Simulation summary

Formula	Space group	Case	Theory	Calculated minimum direct band gap [eV]	Median optical transition energy [eV]
NaF5	I41/amd	under an applied pressure of 20 GPa	evGW0@PBEsol	1.556	1.873